Within the mean of r²SCAN and BEEF-vdW, O/W(110) (ε = -2%) is found to have an adsorption energy of oxygen at a coverage of 1/4 ML of -4.07 eV, a ΔE_ads(O, 1/4 → 1/2 ML) of -3.97 eV and an energy change on swapping the surface and subsurface layers under oxygen of 0.00 eV/atom.
oxygen on +4%-strained Ir_ML/Pt/Pd(111) was studied in PET-MAD (a learned potential), where its adsorption energy of oxygen at a coverage of 1/4 ML equals -3.66 eV, its ΔE_ads(O, 1/4 → 1/2 ML) equals -2.70 eV, its differential O adsorption energy from 1/2 to 1 ML equals -2.04 eV and its O–surface stretching frequency at 1/4 ML equals 385 cm⁻¹.
Within the mean of r²SCAN and BEEF-vdW, O on Cr(110) is found to have an adsorption energy of oxygen at a coverage of 1/4 ML of -4.53 eV, a ΔE_ads(O, 1/4 → 1/2 ML) of -3.77 eV, a differential O adsorption energy from 1/2 to 1 ML of -2.82 eV, a ΔΦ at 1/4 ML of 0.06 eV, an O–surface stretching frequency at 1/4 ML of 527 cm⁻¹ and an energy change on swapping the surface and subsurface layers under oxygen of 0.00 eV/atom.
Within the mean of r²SCAN and BEEF-vdW, O on Os(0001) is found to have an adsorption energy of oxygen at a coverage of 1/4 ML of -2.55 eV, a ΔE_ads(O, 1/4 → 1/2 ML) of -2.06 eV, a differential O adsorption energy from 1/2 to 1 ML of -1.43 eV, a ΔΦ at 1/4 ML of 0.01 eV, an O–surface stretching frequency at 1/4 ML of 507 cm⁻¹ and an energy change on swapping the surface and subsurface layers under oxygen of 0.00 eV/atom.
chemisorbed O on 1 ML Tc/Ru(0001) was studied in r²SCAN (VASP, free layers: 2, k points: 12, layers: 4), where its adsorption energy of oxygen at a coverage of 1/4 ML equals -3.84 eV and its O–surface stretching frequency at 1/4 ML equals 534 cm⁻¹.
Within r²SCAN (our DFT code), O adsorbed on an Os/Pt/Os(0001) sandwich structure strained by +4% is found to have an adsorption energy of oxygen at a coverage of 1/4 ML of -3.60 eV and a ΔΦ at 1/4 ML of -0.24 eV.
Within PET-MAD (a learned potential), oxygen on Zr(0001) is found to have an adsorption energy of oxygen at a coverage of 1/4 ML of -7.13 eV, a ΔE_ads(O, 1/4 → 1/2 ML) of -6.78 eV, a differential O adsorption energy from 1/2 to 1 ML of -6.63 eV and an O–surface stretching frequency at 1/4 ML of 453 cm⁻¹.
Within the mean of r²SCAN and BEEF-vdW, O adsorbed on monolayer Ni on Cu(111) under +2% strain is found to have an adsorption energy of oxygen at a coverage of 1/4 ML of -2.70 eV and an energy change on swapping the surface and subsurface layers under oxygen of 0.36 eV/atom.
Within r²SCAN (our DFT code, free layers: 2, k points: 12, layers: 4), O adsorbed on a Re/Ru/Re(0001) sandwich structure strained by -1% is found to have an adsorption energy of oxygen at a coverage of 1/4 ML of -3.74 eV and an O–surface stretching frequency at 1/4 ML of 541 cm⁻¹.
Within the mean of r²SCAN and BEEF-vdW, chemisorbed O on 1 ML Pd/Pt(111) is found to have an adsorption energy of oxygen at a coverage of 1/4 ML of -1.26 eV, a ΔE_ads(O, 1/4 → 1/2 ML) of -0.67 eV, a differential O adsorption energy from 1/2 to 1 ML of 0.6 eV, a ΔΦ at 1/4 ML of 0.60 eV, an O–surface stretching frequency at 1/4 ML of 455 cm⁻¹ and an energy change on swapping the surface and subsurface layers under oxygen of 0.033 eV/atom.
Within the mean of r²SCAN and BEEF-vdW, chemisorbed O on 1 ML Al/Os(0001) is found to have an adsorption energy of oxygen at a coverage of 1/4 ML of -4.76 eV, an O–surface stretching frequency at 1/4 ML of 476 cm⁻¹ and an energy change on swapping the surface and subsurface layers under oxygen of 1.7 eV/atom.
oxygen on +1.7%-strained Cu_ML/Rh/Os(0001) was studied in the mean of r²SCAN and BEEF-vdW, where its adsorption energy of oxygen at a coverage of 1/4 ML equals -1.88 eV, its ΔE_ads(O, 1/4 → 1/2 ML) equals -0.95 eV, its differential O adsorption energy from 1/2 to 1 ML equals 0.36 eV and its energy change on swapping the surface and subsurface layers under oxygen equals 0.35 eV/atom.